Simulation summary

- Al5As3In2N4 [Cm]: r2SCAN mean distance from the Al site to its first shell of neighbours 1.963 Å
- Al4AsNP2 [Cm]: r2SCAN mean distance from the Al site to its first shell of neighbours 2.226 Å